## Ga3Ag [P4/mmm]
DFT (PBEsol) results
volume: 17.1 Å³ per atom